DFT results

According to HSE06@PBE, a sheet of BN (P-6m2) (2 layers) (remark: doubtful) has an ionisation energy of 6.68 eV. According to PET-OMat-S (machine-learned potential), a (10-10) slab of TiSiC2 (No. 186) (film thickness 5.5 Å) has a surface energy σ of 1.53 J/m². According to GGA-PBE, luzonite AlGa3As4 (P-43m) has a cell volume per atom of 23.7 Å3/atom. At the SevenNet-0+D3(BJ) (machine-learned potential) level, B2PN (No. 8) shows a ΔEf of -0.37 eV/atom.